Simulation summary

r2SCAN+rVV10 gives Ca4PuTe5 in I4/mmm an average atomic basin volume of calcium from Bader analysis of 14.7 Å^3, an average atomic basin volume of plutonium from Bader analysis of 24.5 Å^3 and an average atomic basin volume of tellurium from Bader analysis of 47.2 Å^3.